Crystal  Symmetry  Theory  Result  expt.
BaLi2SiSe4  I-42m, #121  r²SCAN  calculated density 4.06 g/cm³; decomposition energy ΔE_d (compound minus competing phases) -14 meV per atom; crystal binding energy relative to isolated atoms 3.92 eV/atom  density = 4.16 g/cm³ (tetragonal, calculated from X-ray cell)
anti-bixbyite Mg3N2  -  r2SCAN+rVV10  calculated density 2.76 g/cm³; decomposition energy ΔE_d (compound minus competing phases) -383 meV per atom; crystal binding energy relative to isolated atoms 3.98 eV/atom  density = 2.71 g/cm³ (body-centred cubic), cohesive energy = 442.96 kcal/mol (enthalpy of atomisation at 298.15 K)
Y5Se2  C2/c  LDA  calculated density 5.58 g/cm³; decomposition energy ΔE_d (compound minus competing phases) 98 meV per atom; density of states at the Fermi level 1.04 per eV per atom  -
EuAlF5 (europium aluminum fluoride)  Immm, #71  r²SCAN  calculated density 4.33 g/cm³; decomposition energy ΔE_d (compound minus competing phases) 57 meV per atom; crystal binding energy relative to isolated atoms 5.38 eV/atom  -